Computed values

## Na3(SeO4)F (space group P-43m, No. 215)
r2SCAN with spin–orbit coupling results
energy separation of the spin-split valence bands: 0.00 meV
SOC-induced conduction-band spin splitting: 0.00 meV

## SrBiO3 (space group R3)
r2SCAN with spin–orbit coupling results
energy separation of the spin-split valence bands: 4 meV
SOC-induced conduction-band spin splitting: 6 meV
conduction-band spin-splitting coefficient α: 0.07 eV Å

## C7H8N2O3S (space group P-1, No. 2)
r2SCAN with spin–orbit coupling results
energy separation of the spin-split valence bands: 0.00 meV
valence-band spin-splitting coefficient α: 0.00 eV Å
SOC-induced conduction-band spin splitting: 0.00 meV
conduction-band spin-splitting coefficient α: 0.00 eV Å

## VO(AsO4) (space group P21/c, No. 14)
r2SCAN with spin–orbit coupling results
energy separation of the spin-split valence bands: 0.00 meV
valence-band spin-splitting coefficient α: 0.00 eV Å
SOC-induced conduction-band spin splitting: 0.00 meV
conduction-band spin-splitting coefficient α: 0.00 eV Å